Computed values

Q: What does DFT-r2SCAN give for interstitial C near the interface of SiO2 on the polar faces of 4H-SiC (2.1 Å into the amorphous SiO2 from interface 1, the Si face, (0001), of 4H-SiC against SiO2, bonded to 1 O at charge +2, bonded to 1 H + 1 O + 1 Si at charge -1) (remark: one site in one model; one charge is only metastable; the defect moves or rebonds away from this site; the same calculation in HSE06 missed its lab check)?
A: The thermodynamic transition level ε(0/-1) relative to the 4H-SiC valence band maximum is 3.08 eV.